r2SCAN+rVV10 run on slab model of the monoclinic HfO₂ (1̄11) surface (P21/c, free-standing, 6 cation layers), clean surfaces, 2 In substituting for Hf and 1 O vacancy per 44 Å² cell, dopants in the central layers (remark: not checked against measurements) finished: mean change on doping in the bond vectors of cation layer 1, counted from the surface, mean of both faces = 0.03 Å, mean change on doping in the bond vectors of cation layer 2, counted from the surface, mean of both faces = 0.04 Å, mean change on doping in the bond vectors of cation layer 3, counted from the surface, mean of both faces = 0.24 Å
r2SCAN+rVV10 run on freestanding (101)-oriented tetragonal HfO₂ (P42/nmc) thin film with a thickness of 6 cation layers, indexed on a 3.6 × 3.6 × 5.2 Å cell, with 2 H2O taken up on each face, doped with 2 N for O and 1 O vacancy per 45 Å² cell, dopants in the middle layers (remark: not checked against measurements; sensitive to the arrangement of H) finished: mean doping-induced bond-vector change in cation layer 1 from the face with the higher pre-doping vacuum level = 0.03 Å, mean doping-induced bond-vector change in cation layer 2 from the face with the higher pre-doping vacuum level = 0.11 Å, mean doping-induced bond-vector change in cation layer 3 from the face with the higher pre-doping vacuum level = 0.44 Å, mean doping-induced bond-vector change in cation layer 4 from the face with the higher pre-doping vacuum level = 0.56 Å, mean doping-induced bond-vector change in cation layer 5 from the face with the higher pre-doping vacuum level = 0.43 Å, mean doping-induced bond-vector change in cation layer 6 from the face with the higher pre-doping vacuum level = 0.19 Å
r2SCAN+rVV10 run on unsupported (101) thin film of I41/amd anatase TiO₂ with a thickness of 6 metal-atom layers, 2×1, no adsorbates, 1 Mg_Ti + 1 V_O / 39 Å², dopants in the outermost cation layer (remark: not checked against measurements) finished: dopant-induced mean bond-vector change of cation layer 1 (layers counted from the face near the dopants) = 0.37 Å, dopant-induced mean bond-vector change of cation layer 2 (layers counted from the face near the dopants) = 0.11 Å, dopant-induced mean bond-vector change of cation layer 3 (layers counted from the face near the dopants) = 0.05 Å, dopant-induced mean bond-vector change of cation layer 4 (layers counted from the face near the dopants) = 0.02 Å, dopant-induced mean bond-vector change of cation layer 5 (layers counted from the face near the dopants) = 0.01 Å, dopant-induced mean bond-vector change of cation layer 6 (layers counted from the face near the dopants) = 0.01 Å
r2SCAN+rVV10 run on slab model of the monoclinic Hf₀.₅Zr₀.₅O₂ (001) surface (P21/c, free-standing, 6 cation layers), planes alternating Hf and Zr, 2×1 in-plane supercell, unpassivated, 2 Gd substituting Hf plus 1 O vacancy per 53 Å² surface cell, dopants mid-film (remark: not checked against measurements) finished: mean doping-induced bond-vector change in cation layer 1 from the face with the higher pre-doping vacuum level = 0.29 Å, mean doping-induced bond-vector change in cation layer 2 from the face with the higher pre-doping vacuum level = 0.49 Å, mean doping-induced bond-vector change in cation layer 3 from the face with the higher pre-doping vacuum level = 0.50 Å, mean doping-induced bond-vector change in cation layer 4 from the face with the higher pre-doping vacuum level = 0.18 Å, mean doping-induced bond-vector change in cation layer 5 from the face with the higher pre-doping vacuum level = 0.09 Å, mean doping-induced bond-vector change in cation layer 6 from the face with the higher pre-doping vacuum level = 0.05 Å
r2SCAN+rVV10 run on unsupported (010) nanosheet comprising 6 cationic layers of orthorhombic Pca21-Hf₀.₅Zr₀.₅O₂, polar axis c, Hf and Zr in alternate planes, 2×1 cell, bare, doped with 1 Ti for Hf per 53 Å² cell, dopants in the second cation layer (remark: not checked against measurements) finished: dopant-induced mean bond-vector change of cation layer 1 (layers counted from the face near the dopants) = 0.10 Å, dopant-induced mean bond-vector change of cation layer 2 (layers counted from the face near the dopants) = 0.15 Å, dopant-induced mean bond-vector change of cation layer 3 (layers counted from the face near the dopants) = 0.08 Å, dopant-induced mean bond-vector change of cation layer 4 (layers counted from the face near the dopants) = 0.02 Å, dopant-induced mean bond-vector change of cation layer 5 (layers counted from the face near the dopants) = 0.01 Å, dopant-induced mean bond-vector change of cation layer 6 (layers counted from the face near the dopants) = 0.01 Å
r2SCAN+rVV10 run on unsupported (111) nanosheet comprising 6 cationic layers of orthorhombic Pca21-HfO₂, polar axis c, with 1 × (OH⁻ added on the positive face and H⁺ added on the negative face), doped with 1 Ti for Hf per 45 Å² cell, dopants in the outermost cation layer at the polarization's positive face (remark: not checked against measurements) finished: mean doping-induced bond-vector change in cation layer 1 from the positive polar face = 0.10 Å, mean doping-induced bond-vector change in cation layer 2 from the positive polar face = 0.02 Å, mean doping-induced bond-vector change in cation layer 3 from the positive polar face = 0.01 Å, mean doping-induced bond-vector change in cation layer 4 from the positive polar face = 0.00 Å, mean doping-induced bond-vector change in cation layer 5 from the positive polar face = 0.00 Å, mean doping-induced bond-vector change in cation layer 6 from the positive polar face = 0.00 Å
r2SCAN+rVV10 run on unsupported (111) nanosheet comprising 6 cationic layers of orthorhombic Pca21-HfO₂, polar axis c, 1 × (OH⁻ on +P face, H⁺ on −P face) per 45 Å² cell, 2 La on Hf sites and 1 O vacancy per cell, dopants in the outermost cation plane on the negative side (remark: not checked against measurements; includes a lasting rearrangement of the host) finished: mean doping-induced bond-vector change in cation layer 1 from the positive polar face = 0.00 Å, mean doping-induced bond-vector change in cation layer 2 from the positive polar face = 0.00 Å, mean doping-induced bond-vector change in cation layer 3 from the positive polar face = 0.02 Å, mean doping-induced bond-vector change in cation layer 4 from the positive polar face = 0.11 Å, mean doping-induced bond-vector change in cation layer 5 from the positive polar face = 0.61 Å, mean doping-induced bond-vector change in cation layer 6 from the positive polar face = 0.80 Å
r2SCAN+rVV10 run on a free-standing (101) film of 6 cation layers cut from tetragonal (P42/nmc) ZrO2, indexed on a 3.6 × 3.6 × 5.2 Å cell, with 2 H2O taken up on each face, doped with 1 Al for Zr and 1 interstitial H per 45 Å² cell, dopants in the middle layers (remark: not checked against measurements; the doped film is only metastable) finished: mean change on doping in the bond vectors of cation layer 1, counted from the surface, mean of both faces = 0.15 Å, mean change on doping in the bond vectors of cation layer 2, counted from the surface, mean of both faces = 0.14 Å, mean change on doping in the bond vectors of cation layer 3, counted from the surface, mean of both faces = 0.19 Å
r2SCAN+rVV10 run on freestanding (101)-oriented tetragonal ZrO₂ (P42/nmc) thin film with a thickness of 6 cation layers, 1 Mg on Zr sites and 1 O vacancy per 45 Å² cell, dopants in the innermost layers, clean surfaces, indices of the 3.6 × 3.6 × 5.2 Å bulk cell (remark: not checked against measurements; the doped film is only metastable) finished: mean change on doping in the bond vectors of cation layer 1, counted from the surface, mean of both faces = 0.21 Å, mean change on doping in the bond vectors of cation layer 2, counted from the surface, mean of both faces = 0.28 Å, mean change on doping in the bond vectors of cation layer 3, counted from the surface, mean of both faces = 0.23 Å
r2SCAN+rVV10 run on a free-standing (111) film of 6 cation layers cut from polar orthorhombic (Pca21) HfO2, polar axis c, 1×2 cell, with 2 × (OH⁻ added on the positive face and H⁺ added on the negative face), doped with 2 Al for Hf and 1 O vacancy per 90 Å² cell, dopants in the middle layers (remark: not checked against measurements) finished: mean doping-induced bond-vector change in cation layer 1 from the positive polar face = 0.04 Å, mean doping-induced bond-vector change in cation layer 2 from the positive polar face = 0.13 Å, mean doping-induced bond-vector change in cation layer 3 from the positive polar face = 0.28 Å, mean doping-induced bond-vector change in cation layer 4 from the positive polar face = 0.07 Å, mean doping-induced bond-vector change in cation layer 5 from the positive polar face = 0.02 Å, mean doping-induced bond-vector change in cation layer 6 from the positive polar face = 0.01 Å
r2SCAN+rVV10 run on a free-standing (001) film of 6 cation layers cut from monoclinic (P21/c) ZrO2, 2×1 cell, bare, doped with 1 Nb for Zr and 1 N for O per 54 Å² cell, dopants in the middle layers (remark: not checked against measurements) finished: mean change on doping in the bond vectors of cation layer 1, counted from the surface, mean of both faces = 0.02 Å, mean change on doping in the bond vectors of cation layer 2, counted from the surface, mean of both faces = 0.03 Å, mean change on doping in the bond vectors of cation layer 3, counted from the surface, mean of both faces = 0.06 Å
r2SCAN+rVV10 run on a free-standing (001) film of 6 cation layers cut from polar orthorhombic (Pca21) Hf0.5Zr0.5O2, polar axis c, Hf and Zr in alternate planes, 1×2 cell, with 2 × (OH⁻ added on the positive face and H⁺ added on the negative face), doped with 1 Ta for Hf and 1 N for O per 53 Å² cell, dopants in the middle layers (remark: not checked against measurements) finished: mean doping-induced bond-vector change in cation layer 1 from the positive polar face = 0.01 Å, mean doping-induced bond-vector change in cation layer 2 from the positive polar face = 0.02 Å, mean doping-induced bond-vector change in cation layer 3 from the positive polar face = 0.04 Å, mean doping-induced bond-vector change in cation layer 4 from the positive polar face = 0.09 Å, mean doping-induced bond-vector change in cation layer 5 from the positive polar face = 0.06 Å, mean doping-induced bond-vector change in cation layer 6 from the positive polar face = 0.04 Å
r2SCAN+rVV10 run on freestanding (101)-oriented tetragonal ZrO₂ (P42/nmc) thin film with a thickness of 6 cation layers, indexed on a 3.6 × 3.6 × 5.2 Å cell, with 2 H2O taken up on each face, doped with 1 Ti for Zr per 45 Å² cell, dopants in the second cation layer (remark: not checked against measurements) finished: dopant-induced mean bond-vector change of cation layer 1 (layers counted from the face near the dopants) = 0.45 Å, dopant-induced mean bond-vector change of cation layer 2 (layers counted from the face near the dopants) = 0.22 Å, dopant-induced mean bond-vector change of cation layer 3 (layers counted from the face near the dopants) = 0.10 Å, dopant-induced mean bond-vector change of cation layer 4 (layers counted from the face near the dopants) = 0.04 Å, dopant-induced mean bond-vector change of cation layer 5 (layers counted from the face near the dopants) = 0.01 Å, dopant-induced mean bond-vector change of cation layer 6 (layers counted from the face near the dopants) = 0.01 Å
r2SCAN+rVV10 run on freestanding (110)-oriented rutile TiO₂ (P42/mnm) film 6 cation layers thick, (2×1) surface supercell, unpassivated, 2 N_O + 1 V_O per 38 Å², dopants in the subsurface (second) cation layer (remark: not checked against measurements) finished: dopant-induced mean bond-vector change of cation layer 1 (layers counted from the face near the dopants) = 0.32 Å, dopant-induced mean bond-vector change of cation layer 2 (layers counted from the face near the dopants) = 0.32 Å, dopant-induced mean bond-vector change of cation layer 3 (layers counted from the face near the dopants) = 0.05 Å, dopant-induced mean bond-vector change of cation layer 4 (layers counted from the face near the dopants) = 0.02 Å, dopant-induced mean bond-vector change of cation layer 5 (layers counted from the face near the dopants) = 0.01 Å, dopant-induced mean bond-vector change of cation layer 6 (layers counted from the face near the dopants) = 0.01 Å
r2SCAN+rVV10 run on a free-standing (101) film of 6 cation layers cut from anatase (I41/amd) TiO2, 2×1 cell, bare, doped with 1 La for Ti and 1 interstitial H per 39 Å² cell, dopants in the outermost cation layer (remark: not checked against measurements) finished: dopant-induced mean bond-vector change of cation layer 1 (layers counted from the face near the dopants) = 0.37 Å, dopant-induced mean bond-vector change of cation layer 2 (layers counted from the face near the dopants) = 0.10 Å, dopant-induced mean bond-vector change of cation layer 3 (layers counted from the face near the dopants) = 0.04 Å, dopant-induced mean bond-vector change of cation layer 4 (layers counted from the face near the dopants) = 0.02 Å, dopant-induced mean bond-vector change of cation layer 5 (layers counted from the face near the dopants) = 0.01 Å, dopant-induced mean bond-vector change of cation layer 6 (layers counted from the face near the dopants) = 0.01 Å